DFT results

formula, symmetry, system, method, remark, result
trigonal NiCo2Si6(11-20), P-3m1, 3.8 Å film, GGA-PBEsol, -, "near-Fermi-level density of states (DOS, window half-width ≈ 0.2 eV) 0.486 states/eV per atom"
orthorhombic CrB4(110), Immm, 7.3 Å film, GGA-PBEsol, doubtful, "near-Fermi-level density of states (DOS, window half-width ≈ 0.2 eV) 0.387 states/eV per atom"
monoclinic Ni4Pd2Fe(100), C2/m, 12.7 Å film, GGA-PBEsol, -, "near-Fermi-level density of states (DOS, window half-width ≈ 0.2 eV) 1.327 states/eV per atom; spin polarisation in the vicinity of the Fermi level -75.60 %; max. atomic spin moment ms 2.967 Bohr magnetons"
orthorhombic CoFe2(010), Fmmm, 7.9 Å film, GGA-PBEsol, -, "near-Fermi-level density of states (DOS, window half-width ≈ 0.2 eV) 0.928 states/eV per atom; spin polarisation in the vicinity of the Fermi level -48.39 %; max. atomic spin moment ms 2.688 Bohr magnetons"
VPtSi, F-43m, "(110) surface, 8.2 Å film", GGA-PBE, -, "near-Fermi-level density of states (DOS, window half-width ≈ 0.2 eV) 0.733 states/eV per atom; spin polarisation in the vicinity of the Fermi level 34.50 %; max. atomic spin moment ms 1.809 Bohr magnetons"
orthorhombic FeNi(001), Pmma, 17.2 Å film, vdW-DF2, -, "near-Fermi-level density of states (DOS, window half-width ≈ 0.2 eV) 0.846 states/eV per atom; spin polarisation in the vicinity of the Fermi level -64.81 %; max. atomic spin moment ms 2.870 Bohr magnetons"
NiAs-type CrTe(10-10), -, 3.5 Å film, revPBE, -, "near-Fermi-level density of states (DOS, window half-width ≈ 0.2 eV) 0.312 states/eV per atom; spin polarisation in the vicinity of the Fermi level 86.70 %; max. atomic spin moment ms 4.182 Bohr magnetons"
hexagonal close-packed Lu, -, -, revPBE, -, "near-Fermi-level density of states (DOS, window half-width ≈ 0.2 eV) 1.740 states/eV per atom; mean carrier speed at the Fermi energy 2.910 10⁵ m/s"
W2GeSi, P-6m2, "(11-20) surface, 9.4 Å film", GGA-PBE, -, "near-Fermi-level density of states (DOS, window half-width ≈ 0.2 eV) 0.547 states/eV per atom"
monoclinic Ga4Ni3(001), C2/m, 4.6 Å film, GGA-PBEsol, -, "near-Fermi-level density of states (DOS, window half-width ≈ 0.2 eV) 0.560 states/eV per atom"
orthorhombic NiPtGe2, Pmc2_1, -, PW91, -, "near-Fermi-level density of states (DOS, window half-width ≈ 0.2 eV) 0.278 states/eV per atom"
TaAsCl, R3m, -, r²SCAN, -, "near-Fermi-level density of states (DOS, window half-width ≈ 0.2 eV) 0.467 states/eV per atom; mean carrier speed at the Fermi energy 4.106 10⁵ m/s"
S-phase Al2CuMg, -, -, r²SCAN, -, "near-Fermi-level density of states (DOS, window half-width ≈ 0.2 eV) 0.271 states/eV per atom"
CuAl2-type NiTa2, -, -, GGA-PBE, -, "near-Fermi-level density of states (DOS, window half-width ≈ 0.2 eV) 0.992 states/eV per atom"
W2MoN3, Cm, "(010) surface, 7.2 Å film", GGA-PBE, -, "near-Fermi-level density of states (DOS, window half-width ≈ 0.2 eV) 0.615 states/eV per atom"
tetragonal Ni2YSi2, I4/mmm, -, GGA-PBEsol, -, "near-Fermi-level density of states (DOS, window half-width ≈ 0.2 eV) 0.606 states/eV per atom"
hcp Cu, -, -, GGA-PBEsol, -, "near-Fermi-level density of states (DOS, window half-width ≈ 0.2 eV) 0.310 states/eV per atom; mean carrier speed at the Fermi energy 10.50 10⁵ m/s"
orthorhombic Zn2NiPd(110), Pmmm, 8.6 Å film, r²SCAN, -, "near-Fermi-level density of states (DOS, window half-width ≈ 0.2 eV) 0.373 states/eV per atom"
fluorite-type NiSi2(111), -, 12.4 Å film, GGA-PBE, -, "near-Fermi-level density of states (DOS, window half-width ≈ 0.2 eV) 0.302 states/eV per atom"
rhombohedral GaAlAsBi(11-20), R3m, 6.3 Å film, PBE+D4, -, "near-Fermi-level density of states (DOS, window half-width ≈ 0.2 eV) 0.182 states/eV per atom"
NiAs-type BiNi(10-10), -, 14.2 Å film, GGA-PBEsol, "doubtful: the k-mesh, or the interpolation on it, may be too coarse", "near-Fermi-level density of states (DOS, window half-width ≈ 0.2 eV) 0.732 states/eV per atom"
orthorhombic WTa(100), Cmmm, 11.1 Å film, LDA, -, "near-Fermi-level density of states (DOS, window half-width ≈ 0.2 eV) 1.074 states/eV per atom"
rhombohedral Hf4N3, R3m, -, GGA-PBE, -, "near-Fermi-level density of states (DOS, window half-width ≈ 0.2 eV) 0.624 states/eV per atom"
NbGeCSi, P3m1, -, r²SCAN, -, "near-Fermi-level density of states (DOS, window half-width ≈ 0.2 eV) 0.328 states/eV per atom; mean carrier speed at the Fermi energy 6.155 10⁵ m/s"